[DFT (LDA)] La6In2CN (Fm-3m, No. 225) (remark: doubtful: it includes the strain energy of another functional's geometry): energy of mixing from La3InN and La3InC in the Pm-3m structure = 1.188 meV/atom